Computed values

formula	space group	system	method	remark	energy of formation [eV]
Nb4NiGa	P4/mcc	neutral Ga vacancy, 24-atom cell, from the pure elements	HSE06	doubtful: it includes the strain energy of another functional's geometry	3.55